When an F atom (in CF; bonded to C) of reacted CF2 (split into CF (on Si and Ti) and F (on Ti)) on clean (001)-oriented C54 TiSi<sub>2</sub> surface (adsorbed at an areal density of 0.64/nm²) is calculated with r2SCAN+rVV10 (remark: the thin slab distorts; the surface is metastable, as it has a lower form; other products may be lower), the r(F-C) is 1.40 Å and the vertical distance above the highest heavy atom of the adsorbate-free surface is 2.3 Å.
When an F atom (bonded to C, and to Al of the surface) of intact adsorbed hexafluorobutadiene on F-terminated amorphous Al<sub>2</sub>O<sub>3</sub> (7.2 F nm⁻²) (adsorbed at an areal density of 0.90/nm²) is calculated with r2SCAN+rVV10 (remark: one small patch, and a learned potential made the glass; the surface is metastable, as it has a lower form), the r(F-C) is 1.41 Å, the F–Al(surf) bond length is 2.03 Å and the vertical distance above the highest heavy atom of the adsorbate-free surface is 0.1 Å.